Compound & Case & Theory & Remark & Result \\
\hline
perovskite SrTiO3 with 2 La for Sr and 2 Sc for Ti in 8 formula units & one quasi-random cell, stress-free, space group Cc & r²SCAN+rVV10 & not checked against measurements & relative contribution of O orbitals to the VB edge 0.93; Ti weight at the conduction band minimum (CBM) 0.91; O weight at the conduction band minimum (CBM) 0.07 \\
rutile-based superlattice of TiO2 and HfO2 layered parallel to the (001) plane & 3 and 1 cation planes in turn, stress-free, space group Imma & r²SCAN+rVV10 & not checked against measurements & relative contribution of O orbitals to the VB edge 0.99; Ti weight at the conduction band minimum (CBM) 0.93 \\
SrSnO3 perovskite & orthorhombic Pnma film, (110) epitaxy, isotropic in-plane strain 0% & r²SCAN+rVV10 & not checked against measurements; functionals give different space groups & relative contribution of O orbitals to the VB edge 0.95; O weight at the conduction band minimum (CBM) 0.49; Sn weight at the conduction band minimum (CBM) 0.46 \\
Ruddlesden-Popper Sr2TiO4 & (001) film at -0.5% biaxial strain, space group I4/mmm & r²SCAN+rVV10 & not checked against measurements & relative contribution of O orbitals to the VB edge 0.97; Ti weight at the conduction band minimum (CBM) 0.95 \\